Calculations on molybdenum replacing arsenic (Mo_As) in Ca2BiO2(AsO4) (space group No. 36) with HSE06 yield a donor level (+1/0) above Ev of 2.97 eV, a donor level (+1/0) below Ec of 1.56 eV, an acceptor level (0/−1) above Ev of 3.86 eV and an acceptor level (0/−1) below Ec of 0.66 eV. With r2SCAN with HSE06 band edges, we obtain for arsenic replacing sulfur (As_S) in DyPS4 (space group No. 142) (at (x, y, z) = (0.09, 0.11, 0.0), Wyckoff 32g) (remark: further charges may be stable; 4f levels left out) a transition level (+3/+1) above Ev of 0.30 eV, a transition level (+3/+1) below Ec of 2.91 eV, a transition level (+1/−1) above Ev of 1.65 eV and a transition level (+1/−1) below Ec of 1.56 eV. With DD-RSH-CAM, we obtain for lithium replacing strontium (Li_Sr) in Sr3BN3 (space group No. 123) (Wyckoff site 2h, x = 0.5, y = 0.5, z = 0.29) (remark: further charges may be stable) an acceptor level (0/−1) above Ev of 0.39 eV and an acceptor level (0/−1) below Ec of 1.40 eV. Calculations on Ni on Pt's site in PtS (space group P42/mmc) with HSE06 yield an acceptor level (0/−1) above Ev of 1.29 eV and an acceptor level (0/−1) below Ec of 0.37 eV. With HSE06, we obtain for interstitial arsenic (As_i) in SrCa8As6 (space group No. 148) (remark: further charges may be stable) a transition level (+1/−1) above Ev of 0.83 eV, a transition level (+1/−1) below Ec of 1.22 eV, a transition level (−1/−3) above Ev of 1.51 eV and a transition level (−1/−3) below Ec of 0.54 eV. With r2SCAN with HSE06 band edges, we obtain for europium replacing lithium (Eu_Li) in lithium hexafluorohafnate (Li2HfF6) (space group No. 162) a double donor level (+2/+1) above Ev of 4.97 eV, a double donor level (+2/+1) below Ec of 4.93 eV, a donor level (+1/0) above Ev of 8.75 eV, a donor level (+1/0) below Ec of 1.15 eV, an acceptor level (0/−1) above Ev of 9.21 eV and an acceptor level (0/−1) below Ec of 0.69 eV. Calculations on barium replacing cesium (Ba_Cs) in CsLiHgTe2 (space group No. 119) with DD-RSH-CAM (remark: further charges may be stable) yield a transition level (+1/−1) above Ev of 1.90 eV and a transition level (+1/−1) below Ec of 0.05 eV. With HSE06, we obtain for silicon replacing phosphorus (Si_P) in HgPbP14 (space group No. 62) (multiplicity 4, Wyckoff letter c, fractional position 0.09, 0.25, 0.39) a donor level (+1/0) above Ev of 0.54 eV, a donor level (+1/0) below Ec of 1.51 eV, an acceptor level (0/−1) above Ev of 0.77 eV and an acceptor level (0/−1) below Ec of 1.27 eV. With r2SCAN+rVV10 with HSE06 band edges, we obtain for antisite tin on the magnesium sublattice (Sn_Mg) in chalcopyrite MgSnAs2 (space group No. 122) a double donor level (+2/+1) above Ev of 1.04 eV, a double donor level (+2/+1) below Ec of 0.26 eV, a donor level (+1/0) above Ev of 1.25 eV and a donor level (+1/0) below Ec of 0.04 eV. With DD-RSH-CAM, we obtain for aluminum replacing zirconium (Al_Zr) in ZrSi2O6 (space group No. 15) a double donor level (+2/+1) above Ev of 1.15 eV, a double donor level (+2/+1) below Ec of 8.03 eV, a donor level (+1/0) above Ev of 1.84 eV, a donor level (+1/0) below Ec of 7.33 eV, an acceptor level (0/−1) above Ev of 2.80 eV and an acceptor level (0/−1) below Ec of 6.38 eV. With PBE0, we obtain for nitrogen replacing oxygen (N_O) in rutile stannic oxide (remark: N_O(+5) can rearrange into a lower defect; N_O(+5) may not be converged; N_O(+4) may not be converged; the host may rearrange around N_O(+4); the host may rearrange around N_O(+5)) a transition level (+5/+4) above Ev of 0.70 eV. Calculations on the aluminum vacancy (V_Al) in InAlSb2 (space group No. 115) with HSE06 yield a transition level (+3/+1) above Ev of 0.02 eV, a transition level (+3/+1) below Ec of 1.24 eV, a transition level (+1/−2) above Ev of 0.54 eV, a transition level (+1/−2) below Ec of 0.72 eV, a triple acceptor level (−2/−3) above Ev of 0.72 eV and a triple acceptor level (−2/−3) below Ec of 0.54 eV. With DD-RSH-CAM, we obtain for the oxygen vacancy (V_O) in SrAl2GeO6 (space group No. 15) (Wyck. 8f, x/a = 0.14, y/b = 0.21, z/c = 0.7) (remark: further charges may be stable) a transition level (+2/0) above Ev of 4.88 eV and a transition level (+2/0) below Ec of 3.25 eV. With HSE06, we obtain for antisite selenium on the indium sublattice (Se_In) in InAsSe3 (space group No. 36) (remark: further charges may be stable) a transition level (+1/−1) above Ev of 0.64 eV and a transition level (+1/−1) below Ec of 0.58 eV. With HSE06, we obtain for the oxygen vacancy (V_O) in Ba3Y2O6 (space group No. 139) (at (x, y, z) = (0, 0.5, 0.08), Wyckoff 8g) (remark: further charges may be stable) a double donor level (+2/+1) above Ev of 2.93 eV, a double donor level (+2/+1) below Ec of 1.06 eV, a donor level (+1/0) above Ev of 3.63 eV and a donor level (+1/0) below Ec of 0.36 eV. Calculations on the nitrogen–vacancy complex (N_O–V_Y) in cubic yttrium(III) oxide (space group No. 206) with PBE0 (remark: N_O–v_Y(-4) may not be converged) yield a transition level (−3/−4) above Ev of 4.48 eV.